Computed values

SnSi2C3 (Cm, monoclinic), +1.5% biaxial (001) strain at constant perpendicular cell length by GGA-PBE => hole mass (harmonic mean over directions) 0.434 m_e, energy relative to the unstrained cell 7.667 meV/atom, mean in-plane stress, positive in tension 6.395 GPa
AlGaSb2 (P3m1, trigonal), ε_[11-20] = -1.5%, uniaxial by PBE+D3 => hole mass (harmonic mean over directions) 0.101 m_e
SnGe3Se3Te (Pm, monoclinic), +3.6% shear, axes [100] and [010] by rev-vdW-DF2 (remark: doubtful: the gap is so narrow that the bands may be inverted) => hole mass (harmonic mean over directions) 0.271 m_e
SnGeS2 (Pmn2_1, orthorhombic), at the lattice parameters of SnGeSe2 by rev-vdW-DF2 => hole mass (harmonic mean over directions) 0.441 m_e
W2MoS6, sheet, -0.5% biaxial strain in its plane by GGA-PBE (remark: doubtful) => hole mass (harmonic mean over directions) 0.466 m_e
LaTaO4 (Cmc21) by r²SCAN+rVV10 (remark: doubtful) => hole mass (harmonic mean over directions) 2.708 m_e
ZnSn2S2Se (P3m1, trigonal) by PW91 => hole mass (harmonic mean over directions) 0.858 m_e
Ti2CaPbO6 (I-42m, tetragonal) by GGA-PBE (remark: doubtful) => hole mass (harmonic mean over directions) 1.194 m_e
Sr8Sb4OH2 (I4/mmm, tetragonal) by vdW-DF => hole mass (harmonic mean over directions) 0.434 m_e
O3-NiO2 by PBE+D3(BJ) => hole mass (harmonic mean over directions) 3.772 m_e
AlGa2N3 (P3m1, trigonal), +3% biaxial (0001) strain at constant perpendicular cell length by GGA-PBEsol => hole mass (harmonic mean over directions) 0.453 m_e, energy relative to the unstrained cell 28.25 meV/atom, mean in-plane stress, positive in tension 12.93 GPa
cubic TiSrO3 (Pm-3m, cubic) by r²SCAN+rVV10 (remark: doubtful) => hole mass (harmonic mean over directions) 1.145 m_e
V2PbO6 (Pnma, orthorhombic) by GGA-PBEsol => hole mass (harmonic mean over directions) 1.675 m_e
Al3InAs4 (P-43m, cubic), ε_[001] = +2.25%, uniaxial by GGA-PBEsol => hole mass (harmonic mean over directions) 0.174 m_e
Sn3Ge3N8 (Pm, monoclinic) by GGA-PBEsol (remark: doubtful) => hole mass (harmonic mean over directions) 2.436 m_e
MgSiAs2O8 (Amm2, orthorhombic), [010] axis strained by +2%, remaining dimensions unchanged by GGA-PBEsol (remark: doubtful) => hole mass (harmonic mean over directions) 2.635 m_e
SiO2 (P6_222, hexagonal), external pressure of 5 GPa by GGA-PBE (remark: doubtful) => hole mass (harmonic mean over directions) 2.756 m_e
Hg2ScKF8 (Cm, monoclinic) by GGA-PBE => hole mass (harmonic mean over directions) 3.100 m_e
BiCoZr (F-43m, cubic) by TASK => hole mass (harmonic mean over directions) 1.136 m_e
Zn2SeTe (P3m1, trigonal) by GGA-PBE => hole mass (harmonic mean over directions) 0.196 m_e, shear modulus (Hill average) 23.42 GPa, Young's modulus (Hill average) 60.42 GPa, elastic constant C11 80.93 GPa, elastic constant C12 34.83 GPa
MgCdZnO3 (P3m1), +2% biaxial strain in the (11-20) plane, other dimensions held by LDA => hole mass (harmonic mean over directions) 1.145 m_e, energy relative to the unstrained cell 10.02 meV/atom, mean in-plane stress, positive in tension 7.246 GPa
Zn3CdMgS5 (R3m, rhombohedral) by LDA => hole mass (harmonic mean over directions) 0.521 m_e
MoW2O9 (Cmmm, orthorhombic), biaxially strained by -1% in the (010) plane by GGA-PBE (remark: doubtful: the gap is so narrow that the bands may be inverted) => hole mass (harmonic mean over directions) 1.899 m_e
HfZrCa2O6 (Fm-3m, cubic) by GGA-PBEsol (remark: doubtful) => hole mass (harmonic mean over directions) 1.252 m_e